Va_{C} (q = 0) in HfZr3CN3 (P4mm) (32-atom supercell, referenced to the pure elements) was studied in MACE-MPA-0 (machine-learned potential), where its E_f equals 1.78 eV.